Computed values

Task: estimate the r2SCAN shifted to the HSE06 gap result for BaYInO₄ [P2₁/c].
Answer: refractive index at 589 nm (perpendicular to the ab plane) 1.98, refractive index at 589 nm (along b) 1.99 and refractive index at 589 nm (along a) 2.01

Q: What does r2SCAN+rVV10 shifted to the HSE06 gap give for Ba₃MnThS₆ [R3̄c]?
A: The refractive index at 589 nm (across c) is 2.39 and the refractive index at 589 nm (along c) is 2.51.

Q: What does r2SCAN+rVV10 shifted to the HSE06 gap give for AuAlBr₃Cl [P1]?
A: The refractive index at 589 nm (at 43° from a) is 1.81, the refractive index at 589 nm (at 12° from c) is 1.88 and the refractive index at 589 nm (at 36° from b) is 1.99.

Q: What does r2SCAN shifted to the HSE06 gap+SOC give for Y₄Bi₂S₉ [P3̄c1]?
A: The refractive index at 589 nm (across c) is 3.21 and the refractive index at 589 nm (along c) is 3.17.

Q: What does r2SCAN+rVV10 shifted to the HSE06 gap give for RbTl₂USe₄ [P2/m]?
A: The refractive index at 589 nm (perpendicular to the ab plane) is 2.84, the refractive index at 589 nm (along b) is 3.15 and the refractive index at 589 nm (along a) is 3.37.

Q: What does r2SCAN+rVV10 shifted to the HSE06 gap give for CsAlH [R3̄m]?
A: The refractive index at 589 nm (across c) is 2.72 and the refractive index at 589 nm (along c) is 2.62.

Q: What does r2SCAN shifted to the HSE06 gap+SOC give for Ti₂Ni₂InBi [I4̄2d]?
A: The refractive index at 589 nm (across c) is 4.52 and the refractive index at 589 nm (along c) is 4.36.

Q: What does r2SCAN+rVV10 shifted to the HSE06 gap give for GaUCl6 [C2/m]?
A: The refractive index at 589 nm (along b) is 2.00, the refractive index at 589 nm (at 48° from c) is 2.32 and the refractive index at 589 nm (at 34° from a) is 2.68.